Calculated properties

DFT (r2SCAN) run on KGd2H2S2 (R-3m), (01-15) facet finished: work function = 2.7 eV
DFT (r2SCAN) run on Gd25Rh53 (R3) finished: density = 11.31 g/cm³, energy above competing phases = 4 meV/atom, cohesive energy = 5.69 eV/atom, states at Fermi level = 0.50 per eV per atom
DFT (PBEsol) run on Mg3Pt6HgGa2 (I4/mmm) finished: net magnetic moment = 0.0 μB per atom
DFT (r2SCAN) run on VZn (P4/nmm) finished: volume = 14 Å³ per atom
r²SCAN+rVV10 run on RbPtGa4Ge2 (P4/mmm) finished: formation energy = -0.3 eV per atom
r²SCAN+rVV10 run on Ba5Ti4O11(O2)2 (C2/m) finished: formation energy = -3.1 eV per atom
DFT (r2SCAN) run on PdReN2 (P63/mmc), (10-13) facet finished: work function = 5.0 eV
DFT (r2SCAN) run on RhCu3H (C2/m) finished: net magnetic moment = 0.0 μB per atom
DFT (r2SCAN) run on Co2HfGe (Cmcm) finished: computed least direct gap = 0.46 eV
r²SCAN+rVV10 run on PbSn3O8 (Cmmm), (010) facet finished: semilocal ionisation energy = 7.99 eV, semilocal electron affinity = 7.07 eV
DFT (r2SCAN) run on MnCoNiGe (F-43m) finished: density = 8.43 g/cm³, energy above competing phases = 13 meV/atom, cohesive energy = 4.41 eV/atom, states at Fermi level = 0.25 per eV per atom
r²SCAN+rVV10 run on gallium(III) telluride (Ga2Te3) (Pnnm) finished: formation energy = -0.3 eV per atom [experiment: Ga2Te3 (F-43m): formation enthalpy -199 kJ/mol, or -0.4125 eV/atom (298 K, calorimetry)]
DFT (r2SCAN) run on TaW3B4 (Imm2), (110) facet finished: surface energy = 2.7 J/m²
DFT (r2SCAN) run on Ba3Bi2Zn2Sc2O5 (I4/mmm), (001) facet (remark: may be polar) finished: surface energy = 0.8 J/m²
DFT (r2SCAN) run on Cu2ZnMo2O8 (P21/c) finished: energy above competing phases = 56 meV/atom
DFT (r2SCAN) run on Cs2Mo3Te4 (Pm-3m) finished: volume = 37 Å³ per atom